Y<sub>10</sub>Sb<sub>3</sub>Se<sub>7</sub> (#12) / r²SCAN+rVV10 / average Bader volume per Y atom 16.4 Å3 / average Bader volume per Sb atom 39.4 Å3 / average Bader volume per Se atom 32.4 Å3
Ac1 Ce1 K2 Te4 (P2/m, #10) / r²SCAN+rVV10 / average Bader volume per K atom 22.8 Å3 / average Bader volume per Ce atom 23.4 Å3 / average Bader volume per Ac atom 27.4 Å3 / average Bader volume per Te atom 54.4 Å3
C<sub>14</sub>H<sub>14</sub>FNO<sub>2</sub> (#2) / r²SCAN+rVV10 / average Bader volume per C atom 8.6 Å3 / average Bader volume per H atom 6.5 Å3 / average Bader volume per O atom 17.7 Å3 / average Bader volume per N atom 11.2 Å3 / average Bader volume per F atom 15.4 Å3
Cs2CeAg2Te4 (C2/m) / r²SCAN+rVV10 / average Bader volume per Cs atom 38.8 Å3 / average Bader volume per Ag atom 22.5 Å3 / average Bader volume per Ce atom 21.3 Å3 / average Bader volume per Te atom 43.2 Å3
KTlBa<sub>2</sub>F<sub>8</sub> (#10) / r²SCAN / average Bader volume per K atom 19.6 Å3 / average Bader volume per Tl atom 15.1 Å3 / average Bader volume per Ba atom 24.3 Å3 / average Bader volume per F atom 15.9 Å3
RbH<sub>3</sub>As<sub>4</sub>O<sub>12</sub> (#1) / r²SCAN / average Bader volume per Rb atom 26.5 Å3 / average Bader volume per H atom 1.6 Å3 / average Bader volume per As atom 6.7 Å3 / average Bader volume per O atom 15.7 Å3
Ag1 Na1 Se3 Zr1 (P2<sub>1</sub>/m, #11) / r²SCAN / average Bader volume per Na atom 10.4 Å3 / average Bader volume per Ag atom 19.4 Å3 / average Bader volume per Zr atom 13.6 Å3 / average Bader volume per Se atom 33.1 Å3
BaRh<sub>3</sub> (#166) / r²SCAN / average Bader volume per Ba atom 22.1 Å3 / average Bader volume per Rh atom 18.4 Å3
Sr2Ag4SnGe3 (P-4m2) / r²SCAN / average Bader volume per Sr atom 19.7 Å3 / average Bader volume per Ag atom 22.7 Å3 / average Bader volume per Sn atom 25.9 Å3 / average Bader volume per Ge atom 23.4 Å3
VFeSi<sub>2</sub> (#71) / r²SCAN / average Bader volume per V atom 10.0 Å3 / average Bader volume per Fe atom 11.6 Å3 / average Bader volume per Si atom 13.3 Å3
FrNbCl6 (C2/c) / r²SCAN+rVV10 / average Bader volume per Fr atom 39.5 Å3 / average Bader volume per Nb atom 10.7 Å3 / average Bader volume per Cl atom 30.1 Å3
K<sub>2</sub>Li<sub>14</sub>Pb<sub>3</sub>O<sub>14</sub> (#71) / r²SCAN / average Bader volume per K atom 21.2 Å3 / average Bader volume per Li atom 3.0 Å3 / average Bader volume per Pb atom 14.0 Å3 / average Bader volume per O atom 17.3 Å3
KGd(CO<sub>3</sub>)F<sub>2</sub> (#70) / r²SCAN / average Bader volume per K atom 18.7 Å3 / average Bader volume per Gd atom 13.8 Å3 / average Bader volume per C atom 2.9 Å3 / average Bader volume per O atom 14.3 Å3 / average Bader volume per F atom 14.0 Å3
Cr<sub>3</sub>GeN (#115) / r²SCAN / average Bader volume per Cr atom 10.9 Å3 / average Bader volume per Ge atom 20.7 Å3 / average Bader volume per N atom 9.9 Å3
Cr<sub>4</sub>RhIr<sub>3</sub> (#51) / r²SCAN / average Bader volume per Cr atom 9.7 Å3 / average Bader volume per Rh atom 15.9 Å3 / average Bader volume per Ir atom 18.0 Å3
La<sub>2</sub>Pd<sub>3</sub>CuP<sub>4</sub> (#115) / r²SCAN / average Bader volume per La atom 20.5 Å3 / average Bader volume per Pd atom 17.3 Å3 / average Bader volume per Cu atom 13.2 Å3 / average Bader volume per P atom 17.9 Å3
Ti3NbC2 (R-3m) / r²SCAN / average Bader volume per Ti atom 11.9 Å3 / average Bader volume per Nb atom 18.6 Å3 / average Bader volume per C atom 13.1 Å3
Rb<sub>3</sub>PmSm<sub>2</sub>S<sub>6</sub> (#12) / r²SCAN+rVV10 / average Bader volume per Rb atom 27.6 Å3 / average Bader volume per Pm atom 18.6 Å3 / average Bader volume per Sm atom 18.0 Å3 / average Bader volume per S atom 33.7 Å3
CsCuBeS<sub>2</sub> (#67) / r²SCAN / average Bader volume per Cs atom 34.8 Å3 / average Bader volume per Cu atom 16.4 Å3 / average Bader volume per Be atom 2.1 Å3 / average Bader volume per S atom 29.5 Å3
FeV(P2O7)2 (P1) / r²SCAN+U / average Bader volume per Fe atom 7.4 Å3 / average Bader volume per V atom 6.1 Å3 / average Bader volume per P atom 2.8 Å3 / average Bader volume per O atom 15.7 Å3
TlHg2MnCl8 (P-1) / r²SCAN+U+rVV10 / average Bader volume per Tl atom 31.4 Å3 / average Bader volume per Hg atom 21.8 Å3 / average Bader volume per Mn atom 9.6 Å3 / average Bader volume per Cl atom 27.6 Å3
Ba<sub>2</sub>Mg(PO<sub>4</sub>)<sub>2</sub> (#14) / r²SCAN / average Bader volume per Ba atom 25.0 Å3 / average Bader volume per Mg atom 4.8 Å3 / average Bader volume per P atom 2.8 Å3 / average Bader volume per O atom 16.2 Å3
Ti2FeP (P21/m) / r²SCAN / average Bader volume per Ti atom 10.4 Å3 / average Bader volume per Fe atom 16.5 Å3 / average Bader volume per P atom 19.3 Å3
Ba<sub>5</sub>Bi<sub>2</sub>O<sub>2</sub> (#123) / r²SCAN+rVV10 / average Bader volume per Ba atom 29.0 Å3 / average Bader volume per Bi atom 60.4 Å3 / average Bader volume per O atom 19.5 Å3
CsRbSiSeS2 (C2/m) / r²SCAN+rVV10 / average Bader volume per Cs atom 38.8 Å3 / average Bader volume per Rb atom 28.9 Å3 / average Bader volume per Si atom 6.7 Å3 / average Bader volume per Se atom 43.8 Å3 / average Bader volume per S atom 36.1 Å3
Lu<sub>2</sub>CTe (#194) / r²SCAN / average Bader volume per Lu atom 14.3 Å3 / average Bader volume per C atom 20.1 Å3 / average Bader volume per Te atom 33.6 Å3
Li<sub>2</sub>BeI<sub>4</sub> (#121) / r²SCAN+rVV10 / average Bader volume per Li atom 4.1 Å3 / average Bader volume per Be atom 2.7 Å3 / average Bader volume per I atom 55.2 Å3
oxygen (O) (#136) / r²SCAN+rVV10 / average Bader volume per O atom 14.9 Å3
potassium superoxide (KO<sub>2</sub>) (#15) / r²SCAN / average Bader volume per K atom 20.9 Å3 / average Bader volume per O atom 17.7 Å3
C17H19ClN2Ti (P-1) / r²SCAN+rVV10 / average Bader volume per N atom 18.4 Å3 / average Bader volume per H atom 6.6 Å3 / average Bader volume per Ti atom 8.7 Å3 / average Bader volume per C atom 9.9 Å3 / average Bader volume per Cl atom 32.1 Å3
B1 Co4 Nd1 (P6/mmm, #191) / r²SCAN / average Bader volume per Nd atom 17.3 Å3 / average Bader volume per Co atom 12.7 Å3 / average Bader volume per B atom 8.5 Å3
NaLi<sub>2</sub>CuH<sub>4</sub> (#121) / r²SCAN / average Bader volume per Na atom 9.3 Å3 / average Bader volume per Li atom 3.7 Å3 / average Bader volume per Cu atom 18.0 Å3 / average Bader volume per H atom 11.1 Å3